| Crystal | Symmetry | Method | Lowest zone-centre optic mode frequency (negative when imaginary) [cm^-1] |
|---|---|---|---|
| monoclinic Fe-Pt-Pd compound Fe$_2$Pt$_3$Pd$_7$ | C2/m | EAM (force field) | 73.76 |